Simulation summary

Within harmonic transition-state theory on rev-vdW-DF2, the reaction Ru(C2H5)Cp(CO)2* → Ru(cyclo[CCHCHCHCH])(C2H5)(CO)2* + H* on Ru(0001) precovered with 1.3 (Cp) per nm² (cell cross-section 1.59 nm^2) (remark: this method missed its lab check on clean surfaces' barriers; may be too fast, as any rise to the separated fragments isn't counted) is found to have a log10 kf(200 °C) in s⁻¹ of 12.1, a log10 kf(300 °C) in s⁻¹ of 12.0, a log10 kf(400 °C) in s⁻¹ of 12.0 and a log10 of the unblocked reaction probability per gas-surface encounter at 300 °C (no blocking by the layer) of 0.0. the elementary step CHCHCHCCHCHC* + * → CCHCHCCHCHC* + H* on Rh(211) was studied in harmonic transition-state theory on rev-vdW-DF2 (remark: this method missed its lab check on barriers), where its log10 kf(200 °C) in s⁻¹ equals 12.7, its log10 kf(300 °C) in s⁻¹ equals 12.8, its log10 kf(400 °C) in s⁻¹ equals 12.9 and its log10 of the reverse rate coefficient in s⁻¹ per surface site at 300 °C, for unit coverages of the reacting species equals 7.2. the reaction MoCp(CO)2(NO)* → MoCp(CO)(NO)* + CO* on Mo(110) precovered with 11.4 H per nm² (cell cross-section 1.75 nm^2) was studied in harmonic transition-state theory on rev-vdW-DF2 (remark: this method missed its lab check on clean surfaces' barriers; an adsorbed state may be short-lived; the barrier may be too high, as the path starts above the reactants' lowest state; may be too fast, as any rise to the separated fragments isn't counted), where its log10 kf(200 °C) in s⁻¹ equals 0.9, its log10 kf(300 °C) in s⁻¹ equals 3.0 and its log10 kf(400 °C) in s⁻¹ equals 4.5. CO* → C* + O* on Ir(211) was studied in harmonic transition-state theory on r2SCAN+rVV10//rev-vdW-DF2 (remark: the same calculation in rev-vdW-DF2 missed its lab check on barriers), where its log10 kf(200 °C) in s⁻¹ equals -10.2, its log10 kf(300 °C) in s⁻¹ equals -6.4, its log10 kf(400 °C) in s⁻¹ equals -3.7, its log10 of the reverse rate coefficient in s⁻¹ per surface site at 300 °C, for unit coverages of the reacting species equals 0.7 and its base-10 logarithm of the reactive sticking coefficient at 300 °C equals 0.0. the reaction Al(CH3CH(CH2)CH3)* + H* → Al* + CH3CH(CH3)CH3* on Al-terminated Al3Ti(110) was studied in harmonic transition-state theory on r2SCAN+rVV10//rev-vdW-DF2 (remark: the same calculation in rev-vdW-DF2 missed its lab check on barriers), where its log10 of the forward rate coefficient in s⁻¹ per surface site at 200 °C, for unit coverages of the reactants equals -5.9, its log10 of the forward rate coefficient in s⁻¹ per surface site at 300 °C, for unit coverages of the reactants equals -2.5, its log10 of the forward rate coefficient in s⁻¹ per surface site at 400 °C, for unit coverages of the reactants equals -0.2 and its log10 of the reverse rate coefficient in s⁻¹ per surface site at 300 °C, for unit coverages of the reacting species equals -2.5.